Calculated properties

| compound | symmetry | system | functional | result |
|---|---|---|---|---|
| monoclinic Ta2Cr2C3 | C2/m, #12 | (001) facet | DFT (r2SCAN) | specific surface energy 2.08 J/m^2 |
| NaBaFe4As4 | Cmmm | - | DFT (r2SCAN) | compression modulus 51 GPa |
| trigonal CsBiMnCl6 | P312, #149 | - | r2SCAN+U+rVV10 | calculated density 3.29 g/cc; energy above the convex hull of competing phases 38 meV atom⁻¹ |
| MoGeSi | P3212 | - | DFT (r2SCAN) | enthalpy of formation -0.21 eV/atom |